First-principles data

crystal; symmetry; method; surface energy [J/m²]
rhombohedral BiInS2(0001) surface; R-3m, No. 166; r²SCAN+rVV10; 0.28